Calculated properties

Formula & System & Method & Remark & Result \\
\hline
amorphous In-Zn oxide (In:Zn = 2:1) & In atom (bonded to 6 O; 2.85 Å from the defect) at interstitial H (charge +1; as a hydroxyl; nearest metals Zn at 2.4 Å, In at 2.6 Å, Zn at 2.8 Å, In at 2.9 Å and In at 2.9 Å) & LAK on r2SCAN geometries & such values missed their lab check, which had only other elements; a learned potential made the glass & indium-115 quadrupolar coupling C_Q -276 MHz \\
amorphous In-Ga-Zn-O (In:Ga:Zn = 4:1:1) & In atom (bonded to 6 O at 2.12 to 2.28 Å) (the lower in coupling of 2 such), defect-free, quenched sample 6 & LAK on r2SCAN geometries & such values missed their lab check, which had only other elements; a learned potential made the glass & indium-115 quadrupolar coupling C_Q 142 MHz \\
amorphous In-Ga-Zn-O (In:Ga:Zn = 3:2:1) & In atom (bonded to 5 O and 1 H; to 6 O without the defect; 1.95 Å from the defect) at an O vacancy holding one H (charge -1; as H on metal; the missing O was bonded to 2 In and 1 Ga; nearest metals In at 1.9 Å, In at 2.1 Å, Ga at 2.4 Å, Ga at 3.3 Å and Ga at 3.4 Å) & HSE06 on r2SCAN geometries & such values missed their lab check, which had only other elements; a learned potential made the glass; it may ionize in a larger cell; metals trap two of the electrons, and in HSE06 such forms are almost never as stable as charge +1 & indium-115 quadrupolar coupling C_Q 93 MHz \\
amorphous In-Ga-Zn-O (In:Ga:Zn = 1:4:1) & In atom (bonded to 6 O at 2.09 to 2.60 Å), defect-free, quenched sample 4 & LAK on r2SCAN geometries & such values missed their lab check, which had only other elements; a learned potential made the glass & indium-115 quadrupolar coupling C_Q 240 MHz \\
amorphous In-Ga-Zn-O (In:Ga:Zn = 3:1:1) & In atom (bonded to 6 O at 2.05 to 2.45 Å), defect-free, quenched sample 5 & r2SCAN with semicore states & such values missed their lab check, which had only other elements; a learned potential made the glass & indium-115 quadrupolar coupling C_Q -420 MHz \\
amorphous In-Zn-O with In:Zn = 1:5 & In atom (bonded to 6 O; 3.84 Å from the defect) at interstitial H (charge +1; as a hydroxyl; nearest metals Zn at 2.4 Å, Zn at 2.4 Å, Zn at 2.5 Å, Zn at 2.6 Å and Zn at 2.7 Å) & HSE06 on r2SCAN geometries & such values missed their lab check, which had only other elements; a learned potential made the glass; includes a lasting rearrangement of the glass & indium-115 quadrupolar coupling C_Q 85 MHz \\
amorphous In-Ga-Zn oxide (In:Ga:Zn = 5:1:3) & In atom (bonded to 5 O; to 6 O without the defect; 2.47 Å from the defect) at an O vacancy (charge +2; the missing O was bonded to 3 In and 1 Zn; nearest metals Zn at 2.1 Å, In at 2.5 Å, In at 2.6 Å, In at 2.8 Å and Zn at 3.1 Å) & r2SCAN & such values missed their lab check, which had only other elements; a learned potential made the glass; includes a lasting rearrangement of the glass & indium-115 quadrupolar coupling C_Q -219 MHz; EFG asymmetry parameter η 0.59 \\
amorphous In-Ga-Zn-O (In:Ga:Zn = 1:3:6) & In atom (with a share of the trapped electrons; neighbours O at 2.12, 2.42 and 2.55 Å; H at 1.90 Å; nearest metal Ga at 2.74 Å; 1.69 Å from the defect) at an O vacancy with one H 2.4 Å away (charge -1; as H on metal; the missing O was bonded to 2 In, 1 Ga and 1 Zn; the metals nearest to the vacant site are In at 1.7 Å, Ga at 1.9 Å, Zn at 2.3 Å, In at 2.6 Å and Zn at 3.4 Å) & LAK on r2SCAN geometries & such values missed their lab check, which had only other elements; a learned potential made the glass; it may ionize in a larger cell; metals trap two of the electrons, and in HSE06 such forms are almost never as stable as charge +1; the sign means little, as η is near 1 & indium-115 quadrupolar coupling C_Q -344 MHz; EFG asymmetry parameter η 0.90 \\
amorphous In2O3 & In atom (bonded to 5 O at 2.05 to 2.25 Å), defect-free, quenched sample 7 & LAK on r2SCAN geometries & such values missed their lab check, which had only other elements; a learned potential made the glass; the sign means little, as η is near 1 & indium-115 quadrupolar coupling C_Q -202 MHz \\
low-density a-InGaZnO$_4$ (ρ = 5.53 g/cm³) & In atom (bonded to 6 O; 3.41 Å from the defect) at an O vacancy with one H 2.7 Å away (charge -1; as H on metal; the missing O was bonded to 1 Ga and 2 Zn; the metals nearest to the vacant site are Ga at 1.4 Å, Zn at 1.8 Å, Ga at 2.9 Å, Zn at 3.4 Å and Ga at 3.7 Å) & HSE06 on r2SCAN geometries & such values missed their lab check, which had only other elements; a learned potential made the glass; metals trap two of the electrons, and in HSE06 such forms are almost never as stable as charge +1 & indium-115 quadrupolar coupling C_Q 146 MHz \\
amorphous In-Ga-O with In:Ga = 2:1 & In atom (bonded to 6 O; 3.42 Å from the defect) at interstitial H (charge -1; as a hydroxyl; nearest metals In at 2.5 Å, Ga at 2.6 Å, In at 2.6 Å, In at 2.7 Å and In at 3.3 Å) & HSE06 on r2SCAN geometries & such values missed their lab check, which had only other elements; a learned potential made the glass; metals trap two of the electrons, and in HSE06 such forms are almost never as stable as charge +1 & indium-115 quadrupolar coupling C_Q -154 MHz \\
amorphous In-Zn-O with In:Zn = 1:1 & In atom (bonded to 5 O; to 6 O without the defect; 3.52 Å from the defect) at interstitial H (charge -1; as a hydroxyl; nearest metals Zn at 2.5 Å, In at 2.6 Å, In at 2.8 Å, Zn at 2.8 Å and In at 3.5 Å) & HSE06 on r2SCAN geometries & such values missed their lab check, which had only other elements; a learned potential made the glass; it may ionize in a larger cell; metals trap two of the electrons, and in HSE06 such forms are almost never as stable as charge +1; includes a lasting rearrangement of the glass & indium-115 quadrupolar coupling C_Q -209 MHz \\
amorphous In-Ga oxide (In:Ga = 1:5) & In atom (bonded to 6 O; 3.53 Å from the defect) at an O vacancy (charge 0; the missing O was bonded to 3 Ga; nearest metals Ga at 1.4 Å, Ga at 1.8 Å, Ga at 2.2 Å, Ga at 3.4 Å and Ga at 3.4 Å) & HSE06 on r2SCAN geometries & such values missed their lab check, which had only other elements; a learned potential made the glass & indium-115 quadrupolar coupling C_Q 250 MHz \\
amorphous In-Ga-O with In:Ga = 1:1 & In atom (with a share of the trapped electrons; neighbours O at 2.02, 2.09 and 2.23 Å; nearest metal Ga at 2.69 Å; 1.57 Å from the defect) at an O vacancy holding one H (charge -1; as H on metal; the missing O was bonded to 3 In and 1 Ga; nearest metals In at 1.6 Å, Ga at 1.7 Å, In at 2.4 Å, In at 2.4 Å and Ga at 3.6 Å) & LAK on r2SCAN geometries & such values missed their lab check, which had only other elements; a learned potential made the glass; metals trap two of the electrons, and in HSE06 such forms are almost never as stable as charge +1 & indium-115 quadrupolar coupling C_Q 378 MHz; EFG asymmetry parameter η 0.78 \\
amorphous In-Ga-Zn-O (In:Ga:Zn = 2:3:1) & In atom (bonded to 4 O; 3.83 Å from the defect) at interstitial H (charge -1; as a hydroxyl; nearest metals Ga at 2.3 Å, Zn at 2.5 Å, Zn at 2.8 Å, Ga at 2.9 Å and In at 2.9 Å) & HSE06 on r2SCAN geometries & such values missed their lab check, which had only other elements; a learned potential made the glass; it may ionize in a larger cell; metals trap two of the electrons, and in HSE06 such forms are almost never as stable as charge +1; the sign means little, as η is near 1 & indium-115 quadrupolar coupling C_Q -122 MHz \\
amorphous In-Ga-O with In:Ga = 1:2 & In atom (bonded to 5 O; 2.91 Å from the defect) at an O vacancy (charge +2; the missing O was bonded to 2 In and 1 Ga; nearest metals Ga at 2.2 Å, In at 2.5 Å, Ga at 2.5 Å, In at 2.9 Å and In at 3.5 Å) & HSE06 on r2SCAN geometries & such values missed their lab check, which had only other elements; a learned potential made the glass & indium-115 quadrupolar coupling C_Q 330 MHz \\
amorphous In-Ga-Zn oxide (In:Ga:Zn = 2:1:3) & In atom (bonded to 5 O; 2.61 Å from the defect) at an O vacancy with two H 3.6 and 3.9 Å away (charge +2; as one H on metal and a hydroxyl; the missing O was bonded to 1 In and 3 Zn; the metals nearest to the vacant site are Zn at 1.7 Å, Zn at 2.2 Å, Zn at 2.2 Å, In at 2.5 Å and Zn at 3.0 Å) & HSE06 on r2SCAN geometries & such values missed their lab check, which had only other elements; a learned potential made the glass & indium-115 quadrupolar coupling C_Q -232 MHz \\
amorphous In-Zn-O with In:Zn = 1:3 & In atom (bonded to 4 O; to 5 O without the defect; 2.41 Å from the defect) at an O vacancy holding one H (charge +1; as H on metal; the missing O was bonded to 2 In and 2 Zn; nearest metals Zn at 1.9 Å, Zn at 2.2 Å, In at 2.4 Å, In at 2.4 Å and Zn at 3.1 Å) & LAK on r2SCAN geometries & such values missed their lab check, which had only other elements; a learned potential made the glass & indium-115 quadrupolar coupling C_Q 185 MHz \\
amorphous In-Ga-Zn oxide (In:Ga:Zn = 2:1:2) & In atom (bonded to 5 O; 3.38 Å from the defect) at an O vacancy holding one H (charge -1; as H on metal; the missing O was bonded to 2 In and 1 Ga; nearest metals Ga at 1.6 Å, In at 1.6 Å, In at 2.8 Å, Ga at 3.2 Å and Zn at 3.5 Å) & HSE06 on r2SCAN geometries & such values missed their lab check, which had only other elements; a learned potential made the glass; it may ionize in a larger cell; metals trap two of the electrons, and in HSE06 such forms are almost never as stable as charge +1 & indium-115 quadrupolar coupling C_Q -275 MHz \\
amorphous In-Zn-O with In:Zn = 1:2 & In atom (bonded to 5 O and 1 H; to 5 O without the defect; 2.17 Å from the defect) at interstitial H (charge -1; as H on metal; nearest metals Zn at 1.6 Å, Zn at 1.9 Å, In at 2.2 Å, Zn at 3.0 Å and In at 3.4 Å) & r2SCAN & such values missed their lab check, which had only other elements; a learned potential made the glass; usually not the lowest form at this charge & indium-115 quadrupolar coupling C_Q 142 MHz; EFG asymmetry parameter η 0.36 \\
amorphous In-Ga-O with In:Ga = 3:1 & In atom (bonded to 5 O; 3.75 Å from the defect) at interstitial H (charge -1; as a hydroxyl; nearest metals Ga at 2.7 Å, Ga at 2.7 Å, In at 2.8 Å, In at 2.8 Å and Ga at 3.2 Å) & HSE06 on r2SCAN geometries & such values missed their lab check, which had only other elements; a learned potential made the glass; metals trap two of the electrons, and in HSE06 such forms are almost never as stable as charge +1; includes a lasting rearrangement of the glass; the sign means little, as η is near 1 & indium-115 quadrupolar coupling C_Q 290 MHz \\
amorphous In-Zn-O with In:Zn = 5:1 & In atom (bonded to 4 O; 3.77 Å from the defect) at interstitial H (charge +1; as a hydroxyl; nearest metals Zn at 2.3 Å, In at 2.4 Å, In at 2.4 Å, In at 2.6 Å and In at 3.7 Å) & LAK on r2SCAN geometries & such values missed their lab check, which had only other elements; a learned potential made the glass & indium-115 quadrupolar coupling C_Q 182 MHz \\
amorphous In-Ga-Zn-O (In:Ga:Zn = 1:2:1) & In atom (bonded to 4 O; to 5 O without the defect; 2.23 Å from the defect) at an O vacancy (charge 0; the missing O was bonded to 2 In and 1 Ga; nearest metals Zn at 1.5 Å, Ga at 1.8 Å, In at 2.2 Å, In at 2.4 Å and In at 3.7 Å) & r2SCAN & such values missed their lab check, which had only other elements; a learned potential made the glass & indium-115 quadrupolar coupling C_Q -252 MHz; EFG asymmetry parameter η 0.50 \\
amorphous In-Ga-Zn-O (In:Ga:Zn = 1:3:2) & In atom (bonded to 6 O; 3.52 Å from the defect) at interstitial H (charge +1; as a hydroxyl; nearest metals Ga at 2.5 Å, Ga at 2.5 Å, Ga at 3.3 Å, Zn at 3.4 Å and Ga at 3.5 Å) & LAK on r2SCAN geometries & such values missed their lab check, which had only other elements; a learned potential made the glass & indium-115 quadrupolar coupling C_Q 374 MHz \\
amorphous In-Ga-Zn-O (In:Ga:Zn = 5:1:6) & In atom (bonded to 6 O; 3.86 Å from the defect) at an O vacancy holding one H (charge -1; as H on metal; the missing O was bonded to 4 Zn; nearest metals Zn at 1.8 Å, Zn at 1.9 Å, Zn at 2.1 Å, Zn at 2.1 Å and Ga at 3.5 Å) & HSE06 on r2SCAN geometries & such values missed their lab check, which had only other elements; a learned potential made the glass; it may ionize in a larger cell; metals trap two of the electrons, and in HSE06 such forms are almost never as stable as charge +1 & indium-115 quadrupolar coupling C_Q 172 MHz \\